Computed values

(101) anti-ThCr2Si2-type Ce₂BiO₂ surface by r2SCAN+rVV10 => γ_surf 1.0 J/m^2